DFT results

With ωB97M-V/SMD//B3LYP-D4, we obtain for the third transition state in the aqueous cleavage of the Si-O bond of SiF3-OSn(OH)3 (a cluster model of a silicate of Sn) by water (3 further explicit waters, in pure water, associative path; at this point: 2 H transfers) a bond order (Wiberg) of the Si–O linkage to the departing fragment of 0.67, an intrinsic atomic orbital partial charge on the central silicon atom of 2.00 e and a leaving O atom charge (IAO) of -0.95 e.

With ωB97M-V/SMD//B3LYP-D4, we obtain for the second intermediate in the aqueous cleavage of the Si-O bond of Si(OH)3-OC2H5 (a cluster model of deposited SiO2) by water (3 further explicit waters, in pure water, associative path; at this point: adduct) a bond order (Wiberg) of the Si–O linkage to the departing fragment of 0.54, an intrinsic atomic orbital partial charge on the central silicon atom of 1.86 e and a leaving O atom charge (IAO) of -0.74 e.